{"compound": "amorphous gallium zinc oxide with an atomic Ga:Zn ratio of 1:5", "system": "Zn atom (bonded to 5 O; to 4 O without the defect; 2.41 Å from the defect) at interstitial H (charge -1; as a hydroxyl; nearest metals Zn at 2.4 Å, Zn at 2.5 Å, Zn at 2.6 Å, Zn at 2.6 Å and Zn at 2.8 Å)", "method": "HSE06 on r2SCAN geometries", "remark": "such values missed their lab check; a learned potential made the glass; it may ionize in a larger cell; metals trap two of the electrons, and in HSE06 such forms are almost never as stable as charge +1; includes a lasting rearrangement of the glass", "electric quadrupole interaction constant C_Q(⁶⁷Zn) [MHz]": -16.1}
{"compound": "amorphous indium zinc oxide with an atomic In:Zn ratio of 1:5", "system": "Zn atom (bonded to 4 O; 3.12 Å from the defect) at interstitial H (charge -1; as a hydroxyl; nearest metals Zn at 2.4 Å, Zn at 2.4 Å, Zn at 2.5 Å, Zn at 2.6 Å and Zn at 2.6 Å)", "method": "DFT (r2SCAN)", "remark": "such values missed their lab check; a learned potential made the glass; it may ionize in a larger cell; metals trap two of the electrons, and in HSE06 such forms are almost never as stable as charge +1; includes a lasting rearrangement of the glass", "electric quadrupole interaction constant C_Q(⁶⁷Zn) [MHz]": -13.2, "asymmetry η_Q of the quadrupole coupling tensor": 0.50}
{"compound": "amorphous gallium zinc oxide with an atomic Ga:Zn ratio of 1:1", "system": "Zn atom (bonded to 5 O at 1.97 to 2.48 Å), undefected host, quenched structure no. 7", "method": "HSE06 on r2SCAN geometries", "remark": "such values missed their lab check; a learned potential made the glass; the sign means little, as η is near 1", "electric quadrupole interaction constant C_Q(⁶⁷Zn) [MHz]": 14.9}
{"compound": "amorphous In-Zn oxide (In:Zn = 1:2)", "system": "Zn atom (bonded to 4 O; 3.55 Å from the defect) at two interstitial H from a split H2 (charge 0; as one H on metal and a hydroxyl; the metals nearest to either H are Zn at 1.6 Å, Zn at 2.4 Å, Zn at 2.4 Å, Zn at 2.5 Å and In at 2.6 Å)", "method": "HSE06 on r2SCAN geometries", "remark": "such values missed their lab check; a learned potential made the glass", "electric quadrupole interaction constant C_Q(⁶⁷Zn) [MHz]": 41.9}
{"compound": "amorphous gallium zinc oxide with an atomic Ga:Zn ratio of 2:1", "system": "Zn atom (bonded to 4 O; 3.72 Å from the defect) at an O vacancy (charge +2; the missing O was bonded to 3 Ga; nearest metals Ga at 2.7 Å, Ga at 2.7 Å, Ga at 3.3 Å, Zn at 3.3 Å and Ga at 3.3 Å)", "method": "HSE06 on r2SCAN geometries", "remark": "such values missed their lab check; a learned potential made the glass", "electric quadrupole interaction constant C_Q(⁶⁷Zn) [MHz]": 25.9}
{"compound": "amorphous Ga-Zn oxide (Ga:Zn = 1:2)", "system": "Zn atom (bonded to 4 O; 3.37 Å from the defect) at an O vacancy (charge 0; the missing O was bonded to 4 Zn; nearest metals Zn at 1.4 Å, Zn at 1.4 Å, Zn at 1.7 Å, Zn at 3.1 Å and Zn at 3.4 Å)", "method": "DFT (r2SCAN)", "remark": "such values missed their lab check; a learned potential made the glass", "electric quadrupole interaction constant C_Q(⁶⁷Zn) [MHz]": 21.8, "asymmetry η_Q of the quadrupole coupling tensor": 0.82}
{"compound": "amorphous indium zinc oxide with an atomic In:Zn ratio of 1:1", "system": "Zn atom (bonded to 4 O; 3.37 Å from the defect) at an O vacancy holding one H (charge +1; as H on metal; the missing O was bonded to 1 In and 2 Zn; nearest metals Zn at 1.7 Å, Zn at 1.9 Å, In at 2.2 Å, Zn at 3.3 Å and Zn at 3.5 Å)", "method": "DFT (r2SCAN)", "remark": "such values missed their lab check; a learned potential made the glass", "electric quadrupole interaction constant C_Q(⁶⁷Zn) [MHz]": 25.2, "asymmetry η_Q of the quadrupole coupling tensor": 0.60}
{"compound": "amorphous indium zinc oxide with an atomic In:Zn ratio of 1:3", "system": "Zn atom (bonded to 4 O; 3.60 Å from the defect) at an O vacancy (charge 0; the missing O was bonded to 4 Zn; nearest metals Zn at 1.2 Å, Zn at 1.5 Å, Zn at 2.6 Å, Zn at 3.0 Å and Zn at 3.0 Å)", "method": "HSE06 on r2SCAN geometries", "remark": "such values missed their lab check; a learned potential made the glass; it may ionize in a larger cell; includes a lasting rearrangement of the glass", "electric quadrupole interaction constant C_Q(⁶⁷Zn) [MHz]": 16.7}
{"compound": "a-InGaZnO (In:Ga:Zn = 2:1:3)", "system": "Zn atom (bonded to 5 O; 3.58 Å from the defect) at interstitial H (charge -1; as a hydroxyl; nearest metals Zn at 2.4 Å, Ga at 2.5 Å, Ga at 2.5 Å, Ga at 2.6 Å and Zn at 3.3 Å)", "method": "LAK on r2SCAN geometries", "remark": "such values missed their lab check; a learned potential made the glass; metals trap two of the electrons, and in HSE06 such forms are almost never as stable as charge +1; includes a lasting rearrangement of the glass", "electric quadrupole interaction constant C_Q(⁶⁷Zn) [MHz]": 16.3}
{"compound": "a-InGaZnO (In:Ga:Zn = 1:3:6)", "system": "Zn atom (bonded to 4 O at 1.96 to 2.02 Å), undefected host, quenched structure no. 8", "method": "HSE06 on r2SCAN geometries", "remark": "such values missed their lab check; a learned potential made the glass", "electric quadrupole interaction constant C_Q(⁶⁷Zn) [MHz]": 33.6}
{"compound": "a-InGaZnO4 obtained at a quenching rate of 3 K ps⁻¹", "system": "Zn atom (bonded to 4 O; 2.86 Å from the defect) at interstitial H (charge +1; as a hydroxyl; nearest metals Ga at 2.3 Å, Ga at 2.6 Å, In at 2.8 Å, Zn at 2.9 Å and In at 3.0 Å)", "method": "DFT (r2SCAN)", "remark": "such values missed their lab check; a learned potential made the glass; includes a lasting rearrangement of the glass", "electric quadrupole interaction constant C_Q(⁶⁷Zn) [MHz]": 34.3, "asymmetry η_Q of the quadrupole coupling tensor": 0.88}
{"compound": "amorphous In-Ga-Zn oxide (In:Ga:Zn = 1:1:2)", "system": "Zn atom (bonded to 4 O; 3.79 Å from the defect) at an O vacancy (charge +2; the missing O was bonded to 4 Zn; nearest metals Zn at 2.2 Å, Zn at 2.5 Å, Zn at 2.6 Å, Ga at 3.3 Å and Ga at 3.6 Å)", "method": "LAK on r2SCAN geometries", "remark": "such values missed their lab check; a learned potential made the glass", "electric quadrupole interaction constant C_Q(⁶⁷Zn) [MHz]": 21.9}
{"compound": "amorphous In-Ga-Zn oxide (In:Ga:Zn = 3:1:1)", "system": "Zn atom (bonded to 4 O; 3.46 Å from the defect) at an O vacancy holding one H (charge -1; as H on metal; the missing O was bonded to 2 In and 1 Ga; nearest metals In at 2.0 Å, Ga at 2.2 Å, In at 2.3 Å, In at 3.4 Å and Ga at 3.6 Å)", "method": "LAK on r2SCAN geometries", "remark": "such values missed their lab check; a learned potential made the glass; metals trap two of the electrons, and in HSE06 such forms are almost never as stable as charge +1", "electric quadrupole interaction constant C_Q(⁶⁷Zn) [MHz]": 39.8}
{"compound": "amorphous indium zinc oxide with an atomic In:Zn ratio of 2:1", "system": "Zn atom (neighbours O at 1.92, 1.96, 2.00, 2.17 and 2.43 Å; nearest metal Zn at 2.92 Å; 2.42 Å from the defect) at interstitial H (charge +1; as a hydroxyl; nearest metals Zn at 2.4 Å, Zn at 2.5 Å, In at 2.6 Å, Zn at 2.6 Å and Zn at 3.0 Å)", "method": "LAK on r2SCAN geometries", "remark": "such values missed their lab check; a learned potential made the glass", "electric quadrupole interaction constant C_Q(⁶⁷Zn) [MHz]": 34.0, "asymmetry η_Q of the quadrupole coupling tensor": 0.51}
{"compound": "a-InGaZnO (In:Ga:Zn = 1:3:2)", "system": "Zn atom (bonded to 4 O; 4.00 Å from the defect) at an O vacancy (charge +2; the missing O was bonded to 2 Ga and 1 Zn; nearest metals Ga at 1.9 Å, Zn at 2.6 Å, Ga at 2.6 Å, Ga at 3.3 Å and Zn at 3.4 Å)", "method": "HSE06 on r2SCAN geometries", "remark": "such values missed their lab check; a learned potential made the glass", "electric quadrupole interaction constant C_Q(⁶⁷Zn) [MHz]": 27.8}
{"compound": "a-InGaZnO (In:Ga:Zn = 2:3:1)", "system": "Zn atom (bonded to 4 O; 2.24 Å from the defect) at an O vacancy holding one H (charge +1; as H on metal; the missing O was bonded to 1 In, 2 Ga and 1 Zn; nearest metals Ga at 1.8 Å, Zn at 2.2 Å, In at 2.4 Å, Ga at 3.1 Å and Zn at 3.5 Å)", "method": "HSE06 on r2SCAN geometries", "remark": "such values missed their lab check; a learned potential made the glass; includes a lasting rearrangement of the glass", "electric quadrupole interaction constant C_Q(⁶⁷Zn) [MHz]": 20.4}